compound	space group	theory	formation energy from the elements [eV atom⁻¹]
Ho3Hf2B10	P6/mmm	DFT (PBE)	-0.8
AgSbI4	P2/m	r²SCAN+rVV10	-0.3
Ba3In2Sn2	P42/mnm	DFT (r2SCAN)	-0.7
LuMoBO6	P21	r²SCAN+rVV10	-2.8